| Crystal | Theory | hop reaction energy (EFS − EIS) [eV] | Diffusion barrier [eV] |
|---|---|---|---|
| Ge(Si3+ site)-O-Si4+ migration step of Ga in Si(111)/SiO2 interface structure A (across #40, Si-O-Si = 159 deg) | PET-MAD (a learned potential) | 1.10 | 1.22 |
| O hopping along Si²⁺-BH(for O)-Si⁴⁺ at a thick Si(001)/SiO2 interface, model F (across 25: Si-O-Si 159°) at +2.5% strain | HSE06 (VASP, on a learned potential's structure) | -0.287 | 3.35 |
| N diffusion hop along (NH)_O–Si⁴⁺–(NH)_O in Si(110)/SiO2 interface model A at a strain of -1.2% (around site 19, ∠Si–O–Si = 139° and 147°) | r²SCAN (VASP, on a learned potential's structure, mesh: 2) | -0.248 | 2.37 |
| S hopping along Ge(for Si²⁺)-O-Si³⁺ at a Si(111)/SiO2 interface, model C (across 45: Si-O-Si 164°) | PET-MAD (a learned potential) | 0.490 | 0.879 |
| Si(0)-Si(+3)-O diffusion step of C at the (110)-oriented Si/SiO2 interface (structural model A, entry no. 62, 2.34 Å Si-Si bond, 150° Si-O-Si angle) | PET-MAD (a learned potential) | 4.21 | 4.34 |
| phosphorus migrating over Si³⁺–O–Ge bridge no. 10 (Ge substituting for Si⁴⁺, Si–O–Si = 138°) in Si(001)/SiO2 interface model B | PET-MAD (a learned potential) | -1.07 | 0.947 |
| interfacial P in +4.4%-strained Si(110)/SiO2 (hop path Si⁰→Si³⁺→O, model A, entry #19: r(Si–Si) = 2.37 Å, θ(Si–O–Si) = 139°) | PET-MAD (a learned potential) | 2.84 | 3.03 |
| Si hopping along Si³⁺-O-Si⁴⁺ at a Si(110)/SiO2 interface, model D (across 3: Si-O-Si 125°) at +2.0% strain | HSE06 (CP2K, on relaxed structures) | 0.486 | 1.56 |
| As hopping along Si⁰-Si³⁺-S(for O) at a Si(110)/SiO2 interface, model A (entry 43: Si-Si 2.37 Å, Si-O-Si 145°) at -1.2% strain | PET-MAD (a learned potential) | 0.370 | 0.931 |
| S migration along the Si¹⁺–Si¹⁺–O path at the Si(110)/SiO2 interface (model D, entry 17, d(Si–Si) = 2.40 Å, ∠Si–O–Si = 128°) | PET-MAD (a learned potential) | 1.91 | 3.52 |
| boron migrating over Si³⁺–O–Ge bridge no. 5 (Ge substituting for Si⁴⁺, Si–O–Si = 137°) in Si(001)/SiO2 interface model B | PET-MAD (a learned potential) | -0.918 | 0.568 |
| sodium moving across linkage 15 (Si²⁺-O-Si⁴⁺, bond angle of 142 degrees) at the interface between Si(001) and SiO2 (model A, system charge +1) | PET-MAD (a learned potential) | 0.896 | 1.22 |
| Si hopping along Si⁰-C(for Si³⁺)-O at a Si(111)/SiO2 interface, model A (entry 30: Si-Si 2.39 Å, Si-O-Si 136°) at +1.4% strain | PET-MAD (a learned potential) | -1.15 | 0 |
| C hopping along Si⁰-Si²⁺-NH(for O) at a Si(001)/SiO2 interface, model A (entry 66: Si-Si 2.33 Å, Si-O-Si 161°) | PET-MAD (a learned potential) | 1.58 | 1.73 |
| carbon migrating along a path of two O-substituting CH2 units joined by Si⁴⁺ at the interface between (110) silicon and SiO2 (model D, around site 29, with Si–O–Si angles of 158° and 144°) | r²SCAN (CP2K, on a learned potential's structure) | -0.246 | 3.60 |
| Al hopping along Si⁰-Si³⁺-O at a Si(110)/SiO2 interface, model E (entry 2: Si-Si 2.30 Å, Si-O-Si 121°) with charge +1 | PET-MAD (a learned potential) | 1.48 | 1.65 |